Calculated properties

## AlTlSSe [P4/mmm, no. 123]
PET-OMat-S (machine-learned potential) results
remark: without LO-TO splitting
maximum zone-center phonon frequency (no LO-TO splitting): 191 cm⁻¹